Calculations on a Cd-on-Bi substitution (site 2 of 4) in a sheet of Bi4Sb2S2Te7 (25% Cd doping) with PBEsol+D3(BJ) (remark: doubtful) yield a work function of 5.51 eV.

With DFT (r2SCAN), we obtain for a Zn-on-Ga substitution in cubic Sc6Ga2N [#225] (1 of 8 replaced) a substitution energy of 0.76 eV.

Calculations on orthorhombic TaPd3(100) surface [#59] (6.8 Å thick film) with hybrid DFT (HSE06) (remark: doubtful: it includes the strain energy of another functional's geometry) yield a surface energy of 1.87 J/m².

With DFT (r2SCAN), we obtain for a Cl-on-S substitution (site 1 of 3) in hexagonal La3NiInS7 [#173] (1 of 14 replaced) (remark: not the ground state; doubtful: the run may have ended in a false, metastable or unconverged electronic or spin state) a largest spin moment on one atom of 1.200 μB.

Calculations on SrTaNO2 [Ima2] with SOGGA11-X yield an onset of strong absorption (10 per μm) of 3.593 eV, a reflectance at 589 nm of 16.23 %, a refractive index at 589 nm of 2.349, an extinction coefficient at 589 nm of 0.000, a refractive index at 193 nm of 2.516 and an extinction coefficient at 193 nm of 0.896.

With DFT (PBEsol), we obtain for tetragonal Cd2GeSe4 [#121] an elastic constant C33 of 38.30 GPa, an elastic constant C44 of 20.71 GPa, a Poisson's ratio (Hill average) of 0.301, a longitudinal speed of sound in a polycrystal of 2.966 km/s, a transverse speed of sound in a polycrystal of 1.581 km/s and an elastic Debye temperature of 174.1 K.

With PET-OMAD-S (machine-learned potential), we obtain for Cd4Hg2S3Te3 [Cm] a shear modulus (Hill average) of 11.72 GPa, a Young's modulus (Hill average) of 32.48 GPa, a Poisson's ratio (Hill average) of 0.385, a longitudinal speed of sound in a polycrystal of 3.161 km/s, a transverse speed of sound in a polycrystal of 1.367 km/s and an elastic Debye temperature of 149.1 K.

Calculations on trigonal RhPt2Ga2(0001) surface [#164] (10.4 Å thick film) with hybrid DFT (HSE06) (remark: doubtful) yield a density of states within about 0.2 eV of the Fermi level of 0.287 states/eV per atom.

Calculations on a freestanding sheet of ordered GaSe0.5S0.5 with DFT (r2SCAN) yield an electron affinity of 3.55 eV.

Calculations on neutral Se on the Sb site in monoclinic SbSeCl [#11] (simulation box of 24 atoms) with DD-r2SCANH (remark: doubtful) yield a calculated widest gap near the Fermi level of 0.750 eV.

With PBEsol+DMFT, we obtain for orthorhombic MgMnZn6(010) surface [#38] (4.1 Å thick film) a largest lasting moment of a d shell in the paramagnet of 3.027 μB and a largest instantaneous moment of a d shell of 3.214 μB.

With DFT (r2SCAN), we obtain for neutral vanadium on the Zn site in tetragonal VMn2Zn [#123] (simulation box of 32 atoms) (remark: doubtful: the result may have an error that comes from the set-up or the analysis) a mean outward shift of the defect site's first shell of neighbours of -0.012 Å.

Calculations on hexagonal Ti4Co3 [#176] with DFT (r2SCAN) yield a density of states within about 0.4 eV of the Fermi level of 0.627 states/eV per atom.

Calculations on trigonal InGa2Al3P6 [#156] with DD-r2SCANH yield a calculated widest gap near the Fermi level of 2.162 eV and a calculated gap between filled and empty levels of 2.162 eV.

With HLE16, we obtain for K substituting for Sr in scheelite-type SrMoO4 [I41/a] (1 in 8) a net spin moment of the cell of 1.006 μB and a largest spin moment on one atom of 0.074 μB.

With HSE03, we obtain for the neutral Ge vacancy (4-fold site) in tetragonal Sr2Ir4AlGe3 [#115] (simulation box of 30 atoms) a density of states within about 0.4 eV of the Fermi level of 0.332 states/eV per atom.